Computed values

La₂NiS(0 0 1) slab in Cmcm, 4.1 Å thick
functional: HISS
remark: doubtful
density of electronic states g(E) within roughly 0.2 eV on either side of the Fermi level: 0.589 states/eV per atom

SrMgPt₂Si₂(112̄0) slab in P3̄m1, 8.5 Å thick
functional: r2SCAN
nearest-neighbor distance averaged over all atoms: 2.583 Å
vertical distance between the film's topmost and bottommost nuclei: 6.419 Å
shortest nearest-neighbor distance: 2.346 Å

CuAuAgZn₄ in P2/m
functional: PET-OMat-S (machine-learned potential)
V/N: 16 Å³ per atom

Ag7AuGa2Sb in Cm
functional: PBEsol
density of electronic states g(E) within roughly 0.4 eV on either side of the Fermi level: 0.306 states/eV per atom

Ge3Si in P21/m, (100) surface, 13.7 Å film, hydrogen-capped
functional: HSEsol
ionization potential (IP): 4.7 eV

Na₂ScCrO₄ in P2/m, Co(Cr) center, site fraction 1/4
functional: r2SCAN
net magnetic moment of the simulation cell (spin only): 13 μB

BaAgSbSe₃ in P2₁/m
functional: PBEsol
ΔH_f: -0.8 eV/atom

SnGe₅(1 1 0) slab in Cmc2₁, H-capped slab of thickness 12.3 Å
functional: r2SCAN
electron affinity (EA): 3.5 eV